With r²SCAN, we obtain for TbThNi₂ in Amm2 a bulk modulus K of 87 GPa.